Relaxed structures from a DFT study of F on O's site next to F on O's site in Al2O3 (C2/m); on the O site with 3 Al at a mean 1.83 Å and the O site with 3 Al at a mean 1.79 Å

They can include metastable forms, forms that only their symmetry keeps from distorting, and reference structures, such as a clean host or a free molecule. Many lattices were held, and may come from another functional. Learned potentials proposed many of the starting structures, and made any amorphous part.

A supercell with the defect (76 Al, 2 F and 112 O atoms, charge -1, net moment 1 μB), relaxed in HSE06:
190
Lattice="1.3533 11.64 -5.4554 -10.4556 5.82 -5.4297 3.1978 7.275 10.8979" pbc="T T T"
Al -8.446 14.546 -9.274
Al -8.435 17.453 -9.274
O -8.036 11.65 -7.553
O -8.046 14.564 -7.571
O -8.057 17.489 -7.566
Al -5.212 13.091 -7.059
Al -5.21 16.006 -7.048
O -4.283 11.635 -6.763
O -4.278 14.546 -6.79
Al -2.441 14.549 -6.472
Al -8.335 10.195 -6.419
Al -8.336 13.112 -6.423
Al -8.341 16.027 -6.433
O -6.504 10.188 -5.799
O -0.603 11.634 -5.825
O -6.5 13.104 -5.811
O -6.52 16.011 -5.826
O -6.533 18.929 -5.817
O -2.551 15.937 -5.172
O -8.483 8.724 -5.063
O -2.598 10.189 -5.079
O -8.489 11.645 -5.07
O -2.59 13.078 -5.097
O -8.478 14.567 -5.081
Al -0.765 10.185 -4.458
Al -0.754 13.064 -4.477
Al -6.662 5.817 -4.436
Al -6.659 8.732 -4.436
Al -6.654 11.653 -4.444
Al -6.622 14.577 -4.447
Al -6.681 17.471 -4.439
Al -6.635 20.352 -4.437
O 1.094 13.083 -4.152
O -4.903 17.461 -4.166
O -4.819 8.741 -4.122
O 1.081 10.182 -4.137
O -4.814 11.665 -4.123
O -4.781 14.605 -4.131
Al -3.886 7.282 -3.845
Al -3.891 10.204 -3.831
Al -3.879 13.134 -3.83
Al -3.808 16.095 -3.79
O -1.059 14.529 -3.409
F -2.674 17.451 -3.413
O -6.969 4.365 -3.303
O -6.972 7.275 -3.301
O -1.066 8.736 -3.331
O -6.967 10.192 -3.312
O -1.063 11.639 -3.322
O -6.956 13.11 -3.321
O -6.999 16.002 -3.303
O -6.998 18.923 -3.293
O -6.957 21.818 -3.305
O -3.46 4.372 -2.159
O -3.456 7.275 -2.153
O -3.491 10.185 -2.126
O -3.5 13.078 -2.115
O -3.663 15.916 -2.024
O -3.628 18.996 -2.029
Al -0.76 14.724 -1.652
Al -0.651 5.834 -1.637
Al -6.58 7.273 -1.586
Al -0.632 8.773 -1.638
Al -6.581 10.179 -1.601
Al -0.664 11.717 -1.61
Al -6.599 13.075 -1.604
Al -6.554 15.995 -1.602
Al -6.555 18.926 -1.598
Al -6.586 21.843 -1.597
Al -0.476 17.155 -1.396
O 0.276 4.377 -1.337
O -5.623 5.824 -1.328
O 0.273 7.295 -1.347
O -5.64 8.729 -1.331
O 0.273 10.241 -1.333
O -5.649 11.629 -1.311
O 0.224 13.211 -1.346
O -5.688 14.511 -1.263
O -5.663 17.462 -1.269
O -5.677 20.404 -1.261
Al -3.787 5.821 -1.013
Al -3.801 8.729 -1.005
Al -3.802 11.632 -0.982
Al 2.074 13.136 -1.001
Al -3.798 17.456 -0.976
Al -3.843 14.51 -0.937
Al -3.829 20.395 -0.945
O -1.924 2.882 -0.427
O -1.932 5.821 -0.354
O -1.921 8.764 -0.395
O -1.958 11.64 -0.36
O -7.861 10.184 -0.344
O -7.869 13.09 -0.34
O -2.009 14.502 -0.31
O -1.967 17.475 -0.317
O -3.9 7.342 0.292
O -3.938 10.181 0.378
O 1.944 11.653 0.357
O -3.972 13.065 0.394
O 1.965 14.547 0.372
O -3.965 16.001 0.438
O -3.957 18.922 0.432
O -3.95 21.832 0.387
Al -2.053 4.265 0.873
Al -2.033 7.359 0.879
Al -2.105 10.196 0.996
Al -8.006 11.639 1.027
Al -2.116 13.098 1
Al -2.147 15.996 1.008
Al -2.125 18.9 1.002
O -0.23 4.338 1.277
O -0.208 7.311 1.255
O -6.14 8.672 1.334
O -0.261 10.183 1.323
O -6.172 11.614 1.347
O -0.272 13.091 1.327
O -0.27 16.012 1.278
O -0.274 18.915 1.334
O -6.181 14.543 1.362
O -6.193 17.46 1.362
O -6.188 20.368 1.352
Al 0.682 2.889 1.612
Al 0.667 5.824 1.604
Al 0.71 8.749 1.611
Al -5.24 10.143 1.63
Al 0.663 11.643 1.611
Al -5.255 13.078 1.638
Al 0.659 14.55 1.592
Al -5.257 16.005 1.647
Al 0.667 17.465 1.614
Al -5.251 18.912 1.643
Al -5.159 7.182 1.662
F -1.89 5.848 2.113
O -2.399 8.684 2.117
O -2.414 11.628 2.14
O -2.417 20.371 2.138
O -2.419 14.539 2.161
O -2.418 17.45 2.162
O 1.069 2.931 3.314
O 1.121 5.841 3.298
O 1.062 8.716 3.324
O -4.846 10.194 3.342
O 1.052 11.627 3.317
O -4.834 13.095 3.339
O 1.045 14.553 3.307
O -4.842 16.012 3.349
O 1.058 17.454 3.322
O 1.065 20.362 3.307
Al -2.029 8.638 3.845
Al -2.016 11.6 3.847
Al -2.011 14.53 3.856
Al -2.015 17.451 3.854
O -1.091 7.183 4.148
O -1.1 10.127 4.122
O -1.086 13.066 4.138
O -6.969 14.552 4.144
O -1.084 15.993 4.142
O -6.989 11.648 4.154
Al 0.758 13.088 4.441
Al 0.763 4.386 4.464
Al 0.748 7.262 4.464
Al 0.75 10.169 4.451
Al -5.142 11.642 4.467
Al -5.132 14.55 4.475
Al 0.752 16.002 4.454
Al 0.75 18.917 4.455
O -3.316 8.729 5.101
O 2.587 10.181 5.072
O -3.31 11.634 5.096
O 2.583 13.099 5.072
O -3.306 14.545 5.1
O 2.577 16.015 5.077
O 0.6 8.729 5.816
O 0.601 11.636 5.803
O -5.294 13.091 5.836
O 0.602 14.551 5.807
O 0.643 5.861 5.869
Al 2.441 8.724 6.428
Al 2.436 11.637 6.42
Al 2.434 14.549 6.431
Al -3.46 10.177 6.455
O -1.62 10.19 6.772
O -1.624 13.102 6.769
Al -0.687 11.646 7.047
Al -0.694 8.73 7.058
O 2.148 7.283 7.59
O 2.132 10.182 7.559
O 2.121 13.095 7.565
Al 2.569 10.184 9.246
Al 2.542 7.285 9.29
